Within HSE06@PBE, monoclinic Li₂HfO₃ (lithium hafnate) (space group C2/m) (+2% (001) biaxial strain) is found to have a calculated minimum direct band gap of 6.570 eV.
Within PBEsol, FeBO3 (space group R-3c) (on the lattice of ScBO3) (remark: without LO-TO splitting) is found to have a highest optical phonon frequency at Γ of 1118 1/cm.
Within optB88-vdW, trigonal W₂Mo₂Se₃Te₅ (space group P3m1) (under uniaxial strain of +2% in the [0001] direction, other dimensions fixed) is found to have an electron effective mass of 0.47 m₀.
orthorhombic ordered Zr₀.₂₅Hf₀.₇₅Si (space group Cmc2₁) (ordered Cmc21 structure with 50% unlike-atom pairs) was studied in MACE-MPA-0 (machine-learned potential), where its volume per atom equals 17.2 Å^3/atom.
Nb4P2O (space group P-6m2) (at 4 GPa) was studied in optB88-vdW, where its volume per atom equals 15.7 Å^3/atom.
Within PBEsol, orthorhombic Cu₃TaSe₂S₂ (space group Cmm2) (+1% (001) biaxial strain) is found to have a strain energy Es of 1.129 meV atom⁻¹ and a mean in-plane stress σ∥ (positive = tensile) of 1.015 GPa.
Within PBE, tetragonal NiCu (space group I4₁/amd) (+0.75% (001) biaxial strain) is found to have a volume per atom of 11.3 Å^3/atom.
MnFePtNi (space group Pmm2) was studied in MACE-MPA-0 (machine-learned potential), where its G_Hill equals 78.10 GPa and its aggregate Young's modulus Y (VRH) equals 203.7 GPa.
Within PBE, monoclinic YScN₂ (space group C2/m) is found to have an energy relative to the ordered Cm structure of -3.477 meV atom⁻¹.
Within PET-OMAD-S (machine-learned potential), orthorhombic In₃Ga₂AlP₆ (space group C222) is found to have a lowest zone-center optical phonon frequency (negative if imaginary) of 67.90 1/cm.
Al3PAs2 (space group Imm2) (-1% uniaxial strain along [100]) was studied in revPBE, where its strain energy Es equals 0.815 meV atom⁻¹ and its uniaxial stress σ (positive in tension) equals -1.119 GPa.
Within HSE06@PBE, a nanosheet of InSe (indium monoselenide) (biaxial in-plane strain ε = +1.5%) is found to have a calculated minimum direct band gap of 2.176 eV.
Within LDA, a sheet of WMoSe3Te (remark: doubtful) is found to have an ionisation energy of 5.58 eV.
Within LAK, monoclinic LaLuY₂O₆ (space group Pm) (uniaxial strain ε = -2% along [010]) (remark: doubtful) is found to have a hole effective mass mh* harmonically averaged over directions of 1.254 m₀.
Within HSE06, CdGeSb2Te5 (space group P3m1) (-0.75% biaxial strain in the (0001) plane) (remark: doubtful: the step to a band edge, which was taken from another method's bands, may not hold here) is found to have a calculated band gap of 0.31 eV.
Within SevenNet-l3i5 (machine-learned potential), Cu2AuCl3 (space group P-3m1) is found to have a lowest zone-center optical phonon frequency (negative if imaginary) of -83.67 1/cm.
Within PBEsol, cubic Cs₂NaScBr₆ (space group Fm-3m) (same cell size and shape as Cs₂NaScI₆) (remark: without LO-TO splitting) is found to have a highest optical phonon frequency at Γ of 213 1/cm.
tetragonal CdSc₂Te₄ (space group I-4) (under uniaxial strain of -4.5% in the [001] direction, other dimensions fixed) was studied in r2SCAN, where its mean nearest-neighbor separation equals 2.792 Å, its min. Cd–1NN distance equals 2.837 Å and its first-shell Cd bond distance (max.) equals 2.837 Å.
trigonal SrTi₂Si₂ (space group P-3m1) was studied in PBE, where its volume per atom equals 24.0 Å^3/atom.
Within PBEsol, a nanosheet of GeSb₂Te₄ (GST124) (remark: doubtful) is found to have an E_vac − E_CBM of 4.17 eV.
Within LDA, trigonal Cd₂In₂O₅ (space group P-3m1) (remark: doubtful: it includes the strain energy of another functional's geometry) is found to have a heat of formation of -1.56 eV atom⁻¹.
Within PBE+U, cubic CaMn₃Ni₄O₁₂ (space group Im-3) is found to have a magnetic moment per atom of 0.75 μB/atom.
tetragonal CdAs₂ (cadmium diarsenide) (space group I4₁22) was studied in HSE06@PBE, where its calculated band gap equals 0.78 eV. In experiments on it, the band gap is 1.0 eV (approximate value, crystalline).
Within HSE06, hexagonal AlBN₂ (space group P-6m2) (under 1.5 GPa) is found to have a calculated band gap of 3.45 eV.
Within SevenNet-l3i5 (machine-learned potential), monoclinic HfSi₅N₈ (space group Pm) is found to have a lowest zone-center optical phonon frequency (negative if imaginary) of 54.34 1/cm.
hexagonal CoPd (space group P-6m2) was studied in PBEsol (remark: without LO-TO splitting), where its highest optical phonon frequency at Γ equals 267 1/cm.
hexagonal Cr₂MoN₃ (space group P-62m) (ordered P-62m structure with 50% unlike-atom pairs) was studied in PBE, where its average DOS within approximately ±0.4 eV of the Fermi level equals 0.666 states/eV per atom.
orthorhombic K₄CuCrS₄ (space group I222) was studied in PET-OMat-S (machine-learned potential), where its heat of formation equals -0.90 eV atom⁻¹.
rhombohedral GaBPSb (space group R3m) was studied in r2SCAN, where its volume per atom equals 19.3 Å^3/atom.
dhcp copper (uniaxial strain ε = +0.5% along [11-20]) was studied in PBE (remark: doubtful: it includes the strain energy of another functional's geometry), where its strain energy Es equals -1.577 meV atom⁻¹.
Within PW91, trigonal Ge₅Si₇ (space group P3m1) is found to have a volume per atom of 22.1 Å^3/atom.
Within PBE, monoclinic Ti₆TaVC₄ (space group Cm) (under 6 GPa) is found to have a calculated band gap of 0.00 eV.